Crystal  System  Method  Remark  Segregation energy from the ninth atomic layer to the fourth atomic layer (between the dimer rows) (negative if favourable) [eV]
clean P-terminated Si(001)-(2×1)  neutral S atom on Si's site, 2.36 nm² supercell  HSE06-D3(BJ)//r²SCAN+rVV10  r2SCAN+rVV10 missed its lab check; its electronic state is in doubt; may include the trapping of the dopant's carrier; the dopant has lost some of that site's bonds  -0.17